## LuSBr (Pmmn, No. 59)
r²SCAN+rVV10 results
per-axis rms displacement of Lu atoms from equilibrium at 298 K: 0.100 Å
per-axis rms displacement of S atoms from equilibrium at 298 K: 0.100 Å
per-axis rms displacement of Br atoms from equilibrium at 298 K: 0.136 Å

## CaFe₃(CO₃)₄ (R3, No. 146)
r²SCAN+U results
remark: without LO-TO splitting
top zone-centre optical mode: 1489 1/cm

## RbAuF6 (R-3), electrons
r²SCAN + spin-orbit coupling results
remark: The electrons are so heavy that they may hop rather than move in bands, which the calculation assumes
thermoelectric power (TEP) at 300 K with doping of 1e+18 per cubic centimetre: -847 uV/K
thermoelectric power (TEP) at 300 K with doping of 1e+19 per cubic centimetre: -648 uV/K
thermoelectric power (TEP) at 300 K with doping of 1e+20 per cubic centimetre: -450 uV/K
thermoelectric power (TEP) at 300 K with doping of 1e+21 per cubic centimetre: -251 uV/K

## Na₂PdC₂ (P-3m1, No. 164), n-type carriers
r²SCAN + spin-orbit coupling results
remark: The undoped crystal's own electrons and holes change the coefficient by 10 μV/K or more up to 10¹⁸ per cm³ at 900 K, and the second set's often at heavier doping and lower temperature too. Those values hang on the gap, and on giving electrons and holes the same relaxation time. r2SCAN usually makes a gap too narrow. HSE06 gives these bands a gap of 1.49 eV
thermoelectric power (TEP) at 600 K with doping of 1e+18 per cubic centimetre: -522 uV/K
thermoelectric power (TEP) at 600 K with doping of 1e+19 per cubic centimetre: -326 uV/K
thermoelectric power (TEP) at 600 K with doping of 1e+20 per cubic centimetre: -147 uV/K
thermoelectric power (TEP) at 600 K with doping of 1e+21 per cubic centimetre: -43 uV/K

## CuGa₅S₈ (C2, No. 5)
DFT (r2SCAN) results
remark: signs depend on the cell's orientation
piezoelectric constant e14: 0.03 C m⁻²
piezoelectric constant e16: 0.06 C m⁻²
piezoelectric constant e21: 0.10 C m⁻²
piezoelectric constant e22: -0.03 C m⁻²
piezoelectric constant e23: -0.11 C m⁻²
piezoelectric constant e25: 0.01 C m⁻²

## BeAl₂S₄ (I-42m, No. 121), 300 K
DFT (r2SCAN) results
κ_lat: 27 W/(m·K)
lattice thermal conductivity κ_pure of isotopically pure material: 28 W/(m·K)
phonon thermal conductivity for a grain size of 100 nm: 12 W/(m·K)
lattice contribution to the thermal diffusivity: 16 mm²/s
isochoric heat capacity Cv: 1.74 MJ/(m³ K)
heat-capacity-weighted anharmonic phonon linewidth as a percentage of frequency: 0.51

## Y3BiO3 (C2/m), at 300 K
DFT (r2SCAN) results
3rd-order/2nd-order force ratio in percent for thermal displacements with classical statistics: 16
percentage contribution of four-phonon processes to the scattering of heat-carrying phonons: 13
wave-like tunneling share of κL in percent: 13

## Pb4SeBr6 (Imm2)
r²SCAN+rVV10 and r²SCAN results
Tr(ε∞)/3: 6.16

## Bi₃InSn₂Se₈ (C2/m, No. 12), n-type carriers
r²SCAN + spin-orbit coupling results
remark: The undoped crystal's own electrons and holes change the coefficient by 10 μV/K or more up to 10¹⁹ per cm³ at 300 K, up to 10¹⁹ at 600 K and up to 10²⁰ at 900 K, and the second set's often at heavier doping and lower temperature too. Those values hang on the gap, and on giving electrons and holes the same relaxation time. r2SCAN usually makes a gap too narrow. HSE06 gives these bands a gap of 0.08 eV
thermoelectric power (TEP) at 300 K with doping of 1e+18 per cubic centimetre: -74 uV/K
thermoelectric power (TEP) at 300 K with doping of 1e+19 per cubic centimetre: -103 uV/K
thermoelectric power (TEP) at 300 K with doping of 1e+20 per cubic centimetre: -29 uV/K

## Sr₂Ca(AsO₄)₂ (R-3m, No. 166), n-type carriers
HSE06 + spin-orbit coupling results
thermoelectric power (TEP) at 600 K with doping of 1e+18 per cubic centimetre: -470 uV/K
thermoelectric power (TEP) at 600 K with doping of 1e+19 per cubic centimetre: -275 uV/K
thermoelectric power (TEP) at 600 K with doping of 1e+20 per cubic centimetre: -107 uV/K

## YAg2SbS4 (P2/m)
HSE06 + spin-orbit coupling results
intrinsic S at 600 K: 40 uV/K
intrinsic S at 900 K: 20 uV/K

## BaSrNF (R3m), electrons
HSE06 + spin-orbit coupling results
highest power factor normalised by the relaxation time at 300 K with a Seebeck coefficient of magnitude no less than 100 microvolts per K: 9.0 ×10¹⁰ W/(m K² s)

## Ca₂CoRhO₆ (P-1, No. 2)
r²SCAN+U results
remark: has imaginary modes; may be too low, without LO-TO splitting
high-frequency edge of the phonon DOS: 704 1/cm

## MgZn₄Se₅ (P3m1, No. 156)
DFT (r2SCAN) results
remark: signs depend on the cell's orientation
r33 Pockels coefficient: 1.91 pm/V
r13 Pockels coefficient: -1.05 pm/V
r51 Pockels coefficient: -0.91 pm/V
r22 Pockels coefficient: 0.46 pm/V

## CrB-type VB, p-type conduction
HSE06 + spin-orbit coupling results
thermoelectric power (TEP) at 900 K with doping of 1e+18 per cubic centimetre: -40 uV/K
thermoelectric power (TEP) at 900 K with doping of 1e+19 per cubic centimetre: -40 uV/K
thermoelectric power (TEP) at 900 K with doping of 1e+20 per cubic centimetre: -40 uV/K
thermoelectric power (TEP) at 900 K with doping of 1e+21 per cubic centimetre: -39 uV/K

## BaAu₂O₂ (I4₁/amd, No. 141)
DFT (r2SCAN) results
electronic dielectric constant: 5.90
ionic permittivity: 12.9
n: 2.43
optical anisotropy Δn: 0.016
optical reflectivity at photon energies below Eg: 0.174
electronic polarisability: 14.2 Å³ per formula unit